Calculated properties

formula  space group  functional  density [g/cm³]  energy above competing phases [meV/atom]  cohesive energy [eV/atom]
ordered Ba<sub>0.5</sub>Sr<sub>0.5</sub>O<sub>2</sub>  I-42d  r²SCAN  4.80  120  4.50